HfWTi2O8 in Pmmm, #47, biaxially strained by +2.4% in the (001) plane by DFT (PBEsol) -> longest W bond length in the first coordination shell 2.006 Å, perpendicular strain ε_⊥ along the (001) normal -1.116 %